DFT results

Crystal & Space group & Case & Method & Result \\
\hline
TiMoAl4 & #10 & - & GGA-PBE & atomic volume 15.6 Å3/atom \\
Na3BiO4 & P2/c & Hg substituting for Na (site 3 of 3), 1 in 12 & GGA-PBEsol & substitution energy E_sub 2.60 eV \\